Computed values

Calculations on a Ba-for-Cs substitution (Ba(Cs)) in Cs₂MgSnTe₄ (I-42m) (site fraction 1/8) with HSE06 yield a substitution energy of -0.49 eV.

Calculations on Co₂GeMn₂Si (P-6m2) with PBEsol yield an a of 3.969 angstrom, a lattice parameter c of 4.966 angstrom, a ρ of 8.052 g/cm^3, a nearest-neighbor distance averaged over all atoms of 2.340 angstrom and a min. internuclear distance of 2.291 angstrom.

With optPBE-vdW, we obtain for the (010) surface of Y2NiGe6 (Amm2) (7.9 Å film) a vacuum work function of 4.29 eV.

With PBEsol, we obtain for a neutral Co-on-Fe antisite (Co(Fe)) (next to 6 Co, 1 Fe and 7 Ga) in Co₂Fe₃Ga₃ (R3m) (48-site supercell) an average nearest-neighbor outward relaxation at the defect site of 0.001 angstrom and a maximum host-atom displacement Δr_max of 0.028 angstrom.

With r2SCAN+SOC, we obtain for Al₂Lu₅NSc (I4mm) a cell volume per atom of 21.6 Å3/atom.

Calculations on the (10-10) surface of Ga3As2Sb (P31m) (12.3 Å film) with HSE06 yield a calculated band gap Eg of 1.49 eV.

Calculations on CoMn₂S₄ (C2/m) with PBEsol (remark: not the ground state) yield a ρ of 5.424 g/cm^3, a nearest-neighbor distance averaged over all atoms of 2.224 angstrom, an a of 11.27 angstrom, a lattice parameter b of 3.190 angstrom, a lattice parameter c of 5.586 angstrom and a β (conventional cell) of 115.1 °.

Calculations on BaCoRhSn₂ (P4/nmm) with r2SCAN yield a cell volume per atom of 22.4 Å3/atom.

With HSE12, we obtain for the Fr₂Te₃(110) surface (Cmc2₁) (20.8 Å slab) a conduction band minimum below the vacuum level of 2.83 eV.

With PET-OMAD-S (machine-learned potential), we obtain for GaPt₂SiY (P4/nmm) an incompressibility of 139 GPa.

With PBEsol, we obtain for NO₂SrTa (P4mm) an a of 3.967 angstrom and a lattice parameter c of 4.212 angstrom.

Calculations on the D019 SnTi₃(10-10) surface (5.1 Å slab) with HSE06 yield a vacuum work function of 4.47 eV.

With PBEsol, we obtain for Co₇Nb₂ (C2/m) a magnetic moment per atom of 0.64 Bohr magnetons per atom.

With HISS, we obtain for the MgNb₂S₄(001) surface (Pnnm) (8.4 Å slab) (remark: doubtful: it includes the strain energy of another functional's geometry) a specific surface energy of 1.62 J/m².

With SevenNet-l3i5 (machine-learned potential), we obtain for Hg substituting for In (4-fold site) in MgLa2Zn4In3 (C222) (1 in 9) a substitution energy of 0.22 eV.

With HSE06, we obtain for a neutral Cu-on-Pt antisite (Cu(Pt)) in CuGaPt₂ (I4/mmm) (vs. pure elements, 32 atoms/cell) (remark: doubtful: it includes the strain energy of another functional's geometry) a defect formation enthalpy ΔHf of 0.83 eV.